Calculated properties

Compound & Space group & System & Functional & Remark & Result \\
\hline
CoFeNiPt & Pmmm & -0.8% (010) biaxial strain & revTPSS & - & density of states within about 0.2 eV of the Fermi level 0.563 states/eV per atom; mean Fermi velocity 4.349 10⁵ m/s; spin polarisation near the Fermi level -35.14 %; largest spin moment on one atom 2.898 μB \\
Ti3CN2 & P-3m1 & +1.5% biaxial strain in the (0001) plane, other dimensions held & GGA-PBE & - & density of states within about 0.2 eV of the Fermi level 0.408 states/eV per atom; energy relative to the unstrained cell 8.696 meV/atom; mean in-plane stress, positive in tension 9.219 GPa \\
TiVO4 & I-4m2 & +1.5% biaxial strain in the (001) plane & GGA-PBE & - & density of states within about 0.2 eV of the Fermi level 0.496 states/eV per atom; spin polarisation near the Fermi level 91.14 %; largest spin moment on one atom 1.024 μB \\
CsCl-type cobalt monoaluminide & - & +1% (110) biaxial strain & GGA-PBEsol & - & density of states within about 0.2 eV of the Fermi level 0.465 states/eV per atom; mean Fermi velocity 3.030 10⁵ m/s \\
CN$_2$Ti$_4$ & I4/mmm & - & GGA-PBEsol & - & density of states within about 0.2 eV of the Fermi level 0.592 states/eV per atom \\
AlIn$_2$NSb$_2$ & Cm & - & PW91 & - & density of states within about 0.2 eV of the Fermi level 0.128 states/eV per atom \\
Ba$_2$O$_6$RuTa & Fm$\bar{3}$m & - & RPBE & - & density of states within about 0.2 eV of the Fermi level 0.358 states/eV per atom; spin polarisation near the Fermi level -90.32 %; largest spin moment on one atom 0.770 μB \\
CoNiRu & P3m1 & (0001) biaxial strain, ε$_∥$ = +3%, ε$_⊥$ = 0 & WC & - & density of states within about 0.2 eV of the Fermi level 1.507 states/eV per atom; mean Fermi velocity 2.846 10⁵ m/s; spin polarisation near the Fermi level -18.55 %; largest spin moment on one atom 1.499 μB \\
BaPd2PSb & P4mm & - & rVV10 & doubtful & density of states within about 0.2 eV of the Fermi level 0.391 states/eV per atom \\
FMoP & P$\bar{6}$m2 & - & LDA (VWN) & doubtful & density of states within about 0.2 eV of the Fermi level 1.099 states/eV per atom \\
AsGa$_3$InSb$_3$ & P3m1 & - & LDA & - & density of states within about 0.2 eV of the Fermi level 0.063 states/eV per atom \\
Br$_6$RhRu & P$\bar{3}$1m & - & LDA & doubtful: the smearing may have much effect on the result & density of states within about 0.2 eV of the Fermi level 0.800 states/eV per atom; spin polarisation near the Fermi level -12.68 %; largest spin moment on one atom 0.166 μB \\
CrMoN$_2$ & Pmm2 & - & GGA-PBE & - & density of states within about 0.2 eV of the Fermi level 0.620 states/eV per atom; mean Fermi velocity 3.522 10⁵ m/s \\
TaTiNb2Cu4 & P4mm & - & AM05 & - & density of states within about 0.2 eV of the Fermi level 0.771 states/eV per atom \\
CoGeNiSi & Pmn2$_1$ & -2.4% (001) biaxial strain & GGA-PBEsol & - & density of states within about 0.2 eV of the Fermi level 0.399 states/eV per atom \\
NiPd & R$\bar{3}$m & - & GGA-PBEsol & - & density of states within about 0.2 eV of the Fermi level 1.533 states/eV per atom; mean Fermi velocity 3.035 10⁵ m/s; spin polarisation near the Fermi level -75.10 %; largest spin moment on one atom 0.826 μB \\
TiPtIr2Si4 & Pm & +1.5% uniaxial strain along [001] & GGA-PBEsol & - & density of states within about 0.2 eV of the Fermi level 0.441 states/eV per atom; energy relative to the unstrained cell 1.653 meV/atom; uniaxial stress, positive in tension 2.242 GPa \\
GeSiTi$_2$ & Pmmm & uniaxial [001] strain of -3% & AM05 & - & density of states within about 0.2 eV of the Fermi level 0.573 states/eV per atom \\
Pt2Al3 & P63/mmc & on the lattice of Pt2Si3 & GGA-PBE & - & density of states within about 0.2 eV of the Fermi level 0.422 states/eV per atom \\
Se$_4$SnZr & - & 2D sheet, same cell size and shape as ZrSnS$_4$ & GGA-PBE & - & density of states within about 0.2 eV of the Fermi level 0.203 states/eV per atom \\
Fe$_3$Ni$_3$Pt$_2$ & Pmmm & +1.5% shear deformation between [100] and [010] & GGA-PBE & - & density of states within about 0.2 eV of the Fermi level 0.699 states/eV per atom; spin polarisation near the Fermi level -49.43 %; largest spin moment on one atom 2.938 μB; energy relative to the unstrained cell 1.122 meV/atom; shear stress 1.893 GPa \\
Ga$_2$HfPt$_2$Sr & Imm2 & P = 0.5 GPa & rev-vdW-DF2 & - & density of states within about 0.2 eV of the Fermi level 0.571 states/eV per atom \\
MgNbMo2 & P2/m & - & GGA-PBE & - & density of states within about 0.2 eV of the Fermi level 0.722 states/eV per atom; mean Fermi velocity 4.140 10⁵ m/s \\
1T-NbTe2 & P-3m1 & - & PBE+D3(BJ) & - & density of states within about 0.2 eV of the Fermi level 0.662 states/eV per atom; mean Fermi velocity 4.532 10⁵ m/s \\